Q: What does r2SCAN+rVV10 give for CsBiS2 (space group C2/c)?
A: The D$_{calc}$ is 4.64 g/cc, the formation energy with respect to competing phases is 63 meV/atom and the cohesive energy is 3.24 eV atom⁻¹.

Q: What does DFT (r2SCAN) give for Na$_2$LiDyCl$_6$ (space group No. 146)?
A: The D$_{calc}$ is 2.92 g/cc and the formation energy with respect to competing phases is 5 meV/atom.

Task: estimate the DFT (r2SCAN) result for LuUIr$_2$ (space group No. 225).
Answer: D$_{calc}$ 16.98 g/cc, formation energy with respect to competing phases 120 meV/atom, cohesive energy 6.74 eV atom⁻¹ and N(E$_F$) 0.68 per eV per atom

Task: estimate the DFT (PBE) result for HfMoSb$_4$ (space group No. 8).
Answer: D$_{calc}$ 9.02 g/cc, formation energy with respect to competing phases -3 meV/atom, cohesive energy 4.12 eV atom⁻¹ and N(E$_F$) 0.14 per eV per atom

Task: estimate the r2SCAN+rVV10 result for Cs$_2$SiN$_2$ (space group No. 72) (spin-unpolarized).
Answer: D$_{calc}$ 4.76 g/cc and cohesive energy 3.89 eV atom⁻¹

Q: What does DFT (r2SCAN) give for CaLuNiGe$_3$ (space group No. 65)?
A: The D$_{calc}$ is 6.91 g/cc, the cohesive energy is 4.45 eV atom⁻¹ and the N(E$_F$) is 0.326 per eV per atom.

Task: estimate the DFT (PBE) result for LiI (space group No. 15).
Answer: D$_{calc}$ 2.83 g/cc and cohesive energy 2.67 eV atom⁻¹
As measured, LiI (Fm-3m) has a cohesive energy of 130 kcal/mol (heat of vaporization). As measured, LiI (NaCl structure, Fm-3m) has a density of 4.061 g/cm³ (298 K, X-ray density, X-ray diffraction).

Q: What does r2SCAN+U+rVV10 give for KMnO2 (space group Cmc21)?
A: The D$_{calc}$ is 4.06 g/cc.

Task: estimate the r2SCAN+rVV10 result for Cu3SeS5 (space group Cm).
Answer: D$_{calc}$ 4.68 g/cc, formation energy with respect to competing phases 36 meV/atom, cohesive energy 3.56 eV atom⁻¹ and N(E$_F$) 0.43 per eV per atom

Task: estimate the DFT (r2SCAN) result for KLiWO$_4$ (space group No. 173).
Answer: D$_{calc}$ 4.00 g/cc, formation energy with respect to competing phases 14 meV/atom and cohesive energy 5.50 eV atom⁻¹

Q: What does r2SCAN+U give for Fe$_3$CrO$_6$ (space group No. 155)?
A: The D$_{calc}$ is 5.20 g/cc and the formation energy with respect to competing phases is 21 meV/atom.

Task: estimate the DFT (r2SCAN) result for Ba$_8$YNi (space group No. 164).
Answer: D$_{calc}$ 3.79 g/cc, cohesive energy 2.52 eV atom⁻¹ and N(E$_F$) 0.85 per eV per atom

Task: estimate the DFT (r2SCAN) result for ThMnH$_3$ (space group No. 123).
Answer: D$_{calc}$ 9.21 g/cc, cohesive energy 3.42 eV atom⁻¹ and N(E$_F$) 0.476 per eV per atom

Q: What does r2SCAN+rVV10 give for NaMgAs (space group No. 216)?
A: The D$_{calc}$ is 2.99 g/cc, the formation energy with respect to competing phases is 82 meV/atom and the cohesive energy is 2.70 eV atom⁻¹.

Task: estimate the r2SCAN+rVV10 result for Hg$_4$AsSeI (space group No. 160).
Answer: D$_{calc}$ 7.74 g/cc, formation energy with respect to competing phases 74 meV/atom and cohesive energy 1.55 eV atom⁻¹

Q: What does DFT (r2SCAN) give for Ti$_4$IrPtB$_2$ (space group No. 140)?
A: The D$_{calc}$ is 9.48 g/cc, the cohesive energy is 6.32 eV atom⁻¹ and the N(E$_F$) is 0.429 per eV per atom.

Task: estimate the DFT (r2SCAN) result for CoReF$_6$ (space group No. 148).
Answer: D$_{calc}$ 5.80 g/cc and cohesive energy 4.49 eV atom⁻¹

Q: What does DFT (r2SCAN) give for Mn2VF6 (space group P42/mnm)?
A: The D$_{calc}$ is 3.94 g/cc, the formation energy with respect to competing phases is 2 meV/atom and the cohesive energy is 4.76 eV atom⁻¹.

Task: estimate the DFT (r2SCAN) result for NiCuAl$_2$ (space group No. 65).
Answer: D$_{calc}$ 5.96 g/cc, formation energy with respect to competing phases 19 meV/atom, cohesive energy 4.40 eV atom⁻¹ and N(E$_F$) 0.22 per eV per atom

Task: estimate the r2SCAN+U result for Y$_2$CoTiO$_6$ (space group No. 14).
Answer: D$_{calc}$ 5.54 g/cc and formation energy with respect to competing phases 26 meV/atom

Q: What does DFT (PBE) give for Na2Co3S6 (space group P-31m)?
A: The D$_{calc}$ is 3.54 g/cc, the formation energy with respect to competing phases is 7 meV/atom, the cohesive energy is 3.84 eV atom⁻¹ and the N(E$_F$) is 0.91 per eV per atom.

Q: What does DFT (PBE) give for Cr$_3$GeC (space group No. 63)?
A: The D$_{calc}$ is 7.00 g/cc, the formation energy with respect to competing phases is 25 meV/atom, the cohesive energy is 4.87 eV atom⁻¹ and the N(E$_F$) is 0.75 per eV per atom.

Q: What does r2SCAN+rVV10 give for Cs$_2$AgAuCl$_6$ (space group No. 225)?
A: The D$_{calc}$ is 4.88 g/cc, the formation energy with respect to competing phases is 32 meV/atom, the cohesive energy is 2.99 eV atom⁻¹ and the N(E$_F$) is 0.23 per eV per atom.

Task: estimate the r2SCAN+rVV10 result for ordered Ba$_{0.5}$Ca$_{0.5}$Cl$_2$ (space group No. 14).
Answer: D$_{calc}$ 2.95 g/cc and cohesive energy 4.50 eV atom⁻¹

Task: estimate the DFT (r2SCAN) result for RbNdBeO$_3$ (space group No. 194).
Answer: D$_{calc}$ 5.04 g/cc and formation energy with respect to competing phases 76 meV/atom

Q: What does DFT (PBEsol) give for Hf5Sn3N (space group P63/mcm)?
A: The D$_{calc}$ is 12.45 g/cc and the N(E$_F$) is 0.43 per eV per atom.

Q: What does r2SCAN+U+rVV10 give for KNiCl$_3$ (space group No. 221)?
A: The D$_{calc}$ is 3.07 g/cc and the formation energy with respect to competing phases is 38 meV/atom.

Q: What does r2SCAN+rVV10 give for W$_2$O$_3$Cl$_4$ (space group No. 12)?
A: The D$_{calc}$ is 5.16 g/cc, the formation energy with respect to competing phases is 25 meV/atom, the cohesive energy is 5.06 eV atom⁻¹ and the N(E$_F$) is 0.21 per eV per atom.

Task: estimate the DFT (r2SCAN) result for RbBO$_2$ (space group No. 167).
Answer: D$_{calc}$ 3.30 g/cc, formation energy with respect to competing phases -51 meV/atom and cohesive energy 5.60 eV atom⁻¹

Task: estimate the DFT (PBE) result for CaGeSi (space group No. 63).
Answer: D$_{calc}$ 3.39 g/cc, formation energy with respect to competing phases 192 meV/atom, cohesive energy 3.65 eV atom⁻¹ and N(E$_F$) 0.48 per eV per atom

Task: estimate the DFT (r2SCAN) result for Mg3CoNi2 (space group Fd-3m).
Answer: D$_{calc}$ 4.59 g/cc, formation energy with respect to competing phases 30 meV/atom, cohesive energy 3.27 eV atom⁻¹ and N(E$_F$) 0.53 per eV per atom

Task: estimate the rev-vdW-DF2 result for RhAsSe3 (space group R-3).
Answer: D$_{calc}$ 6.07 g/cc and formation energy with respect to competing phases 198 meV/atom